First-principles data

monoclinic LiNaS4Y2 (C2/m), substitutional Hf on the Y site, 12.5% Hf doping by PBEsol -> cell length a 12.87 Å, length of lattice vector b 3.858 Å, cell parameter along the c axis 6.685 Å, mean dopant-site bond length (CN = 6) 2.573 Å, relative change in mean atomic volume -2.049 %
Zr2Fe (I4/mcm), Al substituting for Fe, 1 in 8 by r2SCAN -> cell length a 6.321 Å, cell parameter along the c axis 5.692 Å, mean dopant-site bond length (CN = 10) 2.833 Å, relative change in mean atomic volume 2.083 %